First-principles data

Within PBEsol, silver zinc tin sulfide (Ag2ZnSnS4) in Pc is found to have a minimum optical phonon frequency ω_min at the Γ point (imaginary modes negative) of 35.30 cm⁻¹. Bi2Sn2STe4 in P-3m1 was studied in LDA, where its minimum optical phonon frequency ω_min at the Γ point (imaginary modes negative) equals 27.30 cm⁻¹.